{"compound": "SrAgVTe3", "space_group": "P21/m", "system": "(010) surface, 8.4 Å film", "method": "HSE", "electron affinity [eV]": 3.98}
{"compound": "Sc3SiSe2", "space_group": "C2/c", "system": "(010)-oriented surface, 11.4 Å film", "method": "r²SCAN", "density of states within about 0.2 eV of the Fermi level [states/eV per atom]": 0.541}